DFT results

Crystal	Space group	Method	Result
Nb₃Co₅B₂	#127	r²SCAN	largest atomic moment 1.21 μB; magnetisation 0.60 T; size of the spin polarisation at Fermi level 77 %
ReAlGe	#123	r²SCAN	calculated band gap 0.00 eV
PuMnH₈	#225	r²SCAN	density 7.72 g/cm³; cohesive energy 2.57 eV/atom; states at Fermi level 0.373 per eV per atom
LiNiF₃	#161	r2SCAN+U	largest altermagnetic splitting 0.11 eV; lead of the best altermagnetic order over the best other 6.5 meV per magnetic atom